Calculated properties

MS2 predicts that a neutral Ge-on-Si antisite in SiGe [P3m1] (36-atom cell, Si-rich) (remark: doubtful: it includes the strain energy of another functional's geometry) has a formation enthalpy of -0.11 eV. r2SCAN+D3(BJ)-ATM predicts that Rh4InSe8 [F-43m] has a volume of 22.6 A^3/atom. HLE17 gives niobium substituting for silicon in beta-cristobalite SiO2 [I-42d] (on 1 of 16 sublattice sites) a total spin moment per cell of 1 μ_B and a largest local magnetic moment (spin contribution) of 0.806 μ_B. r2SCAN+SOC gives the (110) surface of tetragonal Ti-Ru-Au compound Ti2RuAu [P4/mmm] (d_slab = 4.3 Å) a work function Φ of 4.22 eV.